Calculated properties

SCAN+rVV10 run on Ni₃Ir₃GeSi₅ (space group Pmm2, no. 25) (remark: doubtful: it includes the strain energy of another functional's geometry) finished: ΔEf = -0.44 eV/atom
r2SCAN+SOC run on BaZnSn2 (space group Cmcm) (remark: doubtful: it includes the strain energy of another functional's geometry) finished: ΔEf = -0.54 eV/atom
GGA-PBEsol run on IrMnSrP₂ (space group I4̄m2, no. 119) finished: ΔEf = -0.85 eV/atom
PET-MAD-S 1.6 (machine-learned potential) run on Sr₆SiSn₂ (space group P6̄2m, no. 189) finished: ΔEf = -0.64 eV/atom
rev-vdW-DF2 run on Ti3VAl2C2 (space group P-3m1) (remark: doubtful: it includes the strain energy of another functional's geometry) finished: ΔEf = -0.71 eV/atom
MACE-MPA-0+D3(BJ) (machine-learned potential) run on In₄Zn₂Se₅S₃ (space group Pm, no. 6) finished: ΔEf = -0.57 eV/atom
GGA-PBEsol run on K4In4AsP3 (space group P1) (remark: doubtful: it relaxed to a cell whose proportions differ from the given one's by over 8%) finished: ΔEf = -0.39 eV/atom
r²SCAN run on Al₄CdSb₄S (space group R3m, no. 160) finished: ΔEf = -0.38 eV/atom
GGA-PBEsol run on Hf₂N (space group Pnnm, no. 58) finished: ΔEf = -1.39 eV/atom
LDA run on GaAlSr₃As₄ (space group Cm, no. 8) (remark: doubtful: it includes the strain energy of another functional's geometry) finished: ΔEf = -0.96 eV/atom
GGA-PBEsol run on IrCoNi2Al4 (space group I4mm) finished: ΔEf = -0.70 eV/atom
N12 run on RuNi2Pt2Pd (space group I-4m2) (remark: doubtful) finished: ΔEf = -0.02 eV/atom
r²SCAN run on InTi₃ (space group I4/mmm, no. 139) finished: ΔEf = -0.19 eV/atom
vdW-DF3-opt1 run on InAu₅ (space group P2/m, no. 10) (remark: doubtful: it includes the strain energy of another functional's geometry) finished: ΔEf = -0.07 eV/atom
optB86b-vdW run on Zr₃PbBa₂O₉ (space group C2, no. 5) (remark: doubtful: it includes the strain energy of another functional's geometry) finished: ΔEf = -3.30 eV/atom
GGA-PBEsol run on Y₄BSeS₂ (space group Cmmm, no. 65) finished: ΔEf = -1.69 eV/atom
PET-OMat-S (machine-learned potential) run on IrYSi (space group Pnma, no. 62) finished: ΔEf = -1.08 eV/atom
MACE-MPA-0 (machine-learned potential) run on AlHg₂CuSe₄ (space group I4̄, no. 82) finished: ΔEf = -0.42 eV/atom
PET-MAD-S 1.6 (machine-learned potential) run on Ti₃ZrSe₈ (space group P3̄m1, no. 164) (remark: doubtful: it includes the strain energy of another functional's geometry) finished: ΔEf = -1.35 eV/atom
LDA run on Cr2InCl6 (space group P-31m) (remark: doubtful: it includes the strain energy of another functional's geometry) finished: ΔEf = -1.11 eV/atom
r2SCAN+D3(BJ) run on CuC₄N₃ (space group Ima2, no. 46) (remark: doubtful: it relaxed to a cell whose proportions differ from the given one's by over 8%) finished: ΔEf = 0.37 eV/atom
HSE06+D3(BJ) run on In₂SeS (space group Imm2, no. 44) (remark: doubtful: it includes the strain energy of another functional's geometry) finished: ΔEf = -0.64 eV/atom
r²SCAN run on SnRhIrLaP (space group P4/nmm, no. 129) finished: ΔEf = -0.97 eV/atom
r2SCAN+D4 run on ZnHg₃CdSe₅ (space group Imm2, no. 44) (remark: doubtful: it includes the strain energy of another functional's geometry) finished: ΔEf = -0.45 eV/atom